DFT results

formula  symmetry  functional  remark  result  experiment
ScNb2Mn9  C2/m, monoclinic  r²SCAN  metallic, and in good metals electrons carry most of the heat  bulk over shear modulus 1.05; longitudinal sound speed 5.22 km/s; transverse sound speed 3.38 km/s; mean sound speed 3.70 km/s; Debye temperature 446 K; minimum lattice thermal conductivity 1.1 W/(m K)  -
CrPt2Cu  I4/mmm  r²SCAN  -  shear modulus 92.8 GPa; Young's modulus 242 GPa; Poisson ratio 0.31; density 15.1 g/cm³; hydrostatic bulk modulus 207 GPa; universal anisotropy index 0.58  -
Sr4LaFe4CrO15  Cm, monoclinic  r2SCAN+U  -  shear modulus 90.1 GPa; Young's modulus 227 GPa; Poisson ratio 0.26; density 5.72 g/cm³; hydrostatic bulk modulus 155 GPa; universal anisotropy index 0.15  -
K2NaPu3O12  R-3m, rhombohedral  r2SCAN+U  -  calculated band gap 1.33 eV  -
BiGaGeO5  C2/c, monoclinic  r2SCAN+SOC  -  valence spin splitting 0.00 meV; valence spin splitting coefficient α 0.00 eV Å; conduction spin splitting 0.00 meV; conduction spin splitting coefficient α 0.00 eV Å  -
beta-NbH  -  r²SCAN  -  shear modulus 68.1 GPa; Young's modulus 182 GPa; Poisson ratio 0.34; density 7.51 g/cm³; hydrostatic bulk modulus 186 GPa; universal anisotropy index 0.29  NbH (phase not stated): density 7.6 g/cm³
Cu2Ag7  I4/mmm, tetragonal  r²SCAN  -  volume 16.0 Å³/atom  -
TbErAc2O6  P21/c  r2SCAN shifted to the HSE06 gap  -  refractive index at 589 nm (perpendicular to the ab plane) 2.00; refractive index at 589 nm (along b) 2.02; refractive index at 589 nm (along a) 2.04  -
LaRhZn11  C2/m, monoclinic  r²SCAN  -  absorption of a small sphere in water (400 to 700 nm) 14 μm²/μm³; absorption of a small sphere in water (700 to 1350 nm) 3.9 μm²/μm³  -
Y2Zr3Rh2  C2/m, monoclinic  r²SCAN  -  reflectance (450 nm) 48 %; reflectance (550 nm) 54 %; reflectance (633 nm) 58 %; reflectance (650 nm) 58 %  -
ScMgPt2  P4/mmm, tetragonal  r²SCAN  -  unscreened plasma energy of free electrons 5.76 eV; least unscreened plasma energy over polarisations 2.38 eV; lowest plasmon 12.41 eV; plasmonic quality −ε1/ε2 at 633 nm 0.30; sunlight absorbed by an opaque piece 35 %; daylight through a 10 nm film 25 %  -
Tl2Cu2US4  C2/m, monoclinic  r²SCAN  -  calculated least direct gap 0.41 eV; calculated band gap with spin-orbit coupling 0.14 eV  -
Hg3(AsO4)Br  P213  r²SCAN  -  mean electron mass 0.87 m_e  -
Ag7Au3In2  Cmmm, orthorhombic  r²SCAN  -  resistivity times mean free path along worst axis 12.5 ×10⁻¹⁶ Ω m²  -
Ca3Ag3Al8  Immm  r²SCAN  -  mean Bader charge (Ca) 1.34 e; mean Bader charge (Ag) -1.16 e; mean Bader charge (Al) -0.07 e  -
hexagonal C40 TiSi2  -  r²SCAN  -  absorption of a small sphere in water (400 to 700 nm) 12 μm²/μm³; absorption of a small sphere in water (700 to 1350 nm) 5.9 μm²/μm³  -